Formula  Space group  Functional  Remark  Volume per atom [Å³ per atom]
Sn3SeTeS  C2  PET-MAD-S 1.6 (machine-learned potential)  doubtful: the cells may differ in a second way, such as a distortion that only some of them made, so their differences needn't come from the stated change  29
NbRu7  Cmm2  PET-OMat-S (machine-learned potential)  -  14
Bi3InSe3Te3  R3m  GFN1-xTB (tight binding)  -  28
ordered AlSb0.5As0.5  P4/mmm  rev-vdW-DF2  -  21